DFT-r2SCAN run on La4Ir2I3 (space group P-3m1) finished: bulk resistivity at room temperature = 156.9 μΩ·cm
DFT-r2SCAN run on ZrCu4Si2 (space group P42/mnm) finished: bulk resistivity at room temperature = 21.3 μΩ·cm
DFT-r2SCAN run on orthorhombic ordered Cu2Se2.5S0.5 (space group Pmmn, no. 59) finished: bulk resistivity at room temperature = 86.6 μΩ·cm
DFT-r2SCAN run on monoclinic Zr6Co2N (zirconium cobalt nitride) (space group P2_1/c, no. 14) finished: bulk resistivity at room temperature = 197.8 μΩ·cm
DFT-PBEsol run on tetragonal intermetallic CaScPd2 (space group P4/mmm, no. 123) finished: bulk resistivity at room temperature = 8.8 μΩ·cm
DFT-PBEsol run on tetragonal intermetallic Y3Mg2Ru (space group P4/mmm, no. 123) finished: bulk resistivity at room temperature = 43.4 μΩ·cm
DFT-r2SCAN run on monoclinic Zr5N2 (zirconium nitride) (space group C2/m, no. 12) finished: bulk resistivity at room temperature = 179.5 μΩ·cm
DFT-r2SCAN run on orthorhombic intermetallic RbZnSn3 (space group Cmcm, no. 63) finished: bulk resistivity at room temperature = 20.7 μΩ·cm
DFT-r2SCAN run on monoclinic intermetallic Tb2NiIr (space group P2_1/m, no. 11) finished: bulk resistivity at room temperature = 26.4 μΩ·cm
DFT-r2SCAN run on LiCu2Se2 (space group P-3m1) finished: bulk resistivity at room temperature = 51.4 μΩ·cm
DFT-r2SCAN run on MgHf4N5 (space group I4/m) finished: bulk resistivity at room temperature = 17.3 μΩ·cm
DFT-r2SCAN run on trigonal Ta2N (tantalum nitride) (space group P-31m, no. 162) finished: bulk resistivity at room temperature = 29.5 μΩ·cm [lab value: Ta2N (hexagonal): resistivity 263 μΩ cm]
DFT-r2SCAN run on cubic Pd13Te3 (palladium telluride) (space group Fd-3m, no. 227) finished: bulk resistivity at room temperature = 47.2 μΩ·cm
DFT-r2SCAN run on monoclinic WAs2 (tungsten arsenide) (space group C2/m, no. 12) finished: bulk resistivity at room temperature = 66.5 μΩ·cm
DFT-r2SCAN run on PtCuGa4 (space group P4/mmm) finished: bulk resistivity at room temperature = 10.6 μΩ·cm
DFT-PBEsol run on tetragonal Zr3Ge2 (zirconium germanide) (space group P4/mbm, no. 127) finished: bulk resistivity at room temperature = 33.8 μΩ·cm
DFT-r2SCAN run on orthorhombic ordered Cu2Te2.5S0.5 (space group Pmmn, no. 59) finished: bulk resistivity at room temperature = 102.6 μΩ·cm
DFT-r2SCAN run on orthorhombic Y3Bi2Te (yttrium bismuth telluride) (space group Immm, no. 71) finished: bulk resistivity at room temperature = 23.6 μΩ·cm
DFT-r2SCAN run on Nb6GaC4 (space group Cmcm) finished: bulk resistivity at room temperature = 57.2 μΩ·cm
DFT-r2SCAN run on MgAg3Sn (space group Cmcm) finished: bulk resistivity at room temperature = 12.3 μΩ·cm
DFT-r2SCAN run on D024 Pd3Hf finished: bulk resistivity at room temperature = 11.9 μΩ·cm
DFT-r2SCAN run on LaRhSn (space group P-62m) finished: bulk resistivity at room temperature = 116.0 μΩ·cm
DFT-r2SCAN run on Ag3O (space group P-31m) finished: bulk resistivity at room temperature = 56.3 μΩ·cm
DFT-r2SCAN run on orthorhombic ordered Ta0.5Nb0.5B (space group Amm2, no. 38) finished: bulk resistivity at room temperature = 9.6 μΩ·cm
DFT-r2SCAN run on orthorhombic La3Au4Si4 (lanthanum gold silicide) (space group Immm, no. 71) finished: bulk resistivity at room temperature = 51.4 μΩ·cm
DFT-r2SCAN run on LiBa2Sn6 (space group P-3m1) finished: bulk resistivity at room temperature = 53.5 μΩ·cm
DFT-r2SCAN run on Ti2NCl2 MXene finished: bulk resistivity at room temperature = 33.2 μΩ·cm
DFT-r2SCAN run on hexagonal intermetallic Sc3Ni2In3 (space group P-62m, no. 189) finished: bulk resistivity at room temperature = 33.4 μΩ·cm
DFT-PBEsol run on orthorhombic ScZr2N2 (scandium zirconium nitride) (space group Immm, no. 71) finished: bulk resistivity at room temperature = 27.9 μΩ·cm
DFT-r2SCAN run on tetragonal CaIr4Si3 (calcium iridium silicide) (space group P4/mmm, no. 123) finished: bulk resistivity at room temperature = 11.8 μΩ·cm
DFT-r2SCAN run on orthorhombic intermetallic Pr3Cu4Sn4 (space group Immm, no. 71) finished: bulk resistivity at room temperature = 25.8 μΩ·cm
DFT-r2SCAN run on orthorhombic Y2ZnS (yttrium zinc sulfide) (space group Cmcm, no. 63) finished: bulk resistivity at room temperature = 62.0 μΩ·cm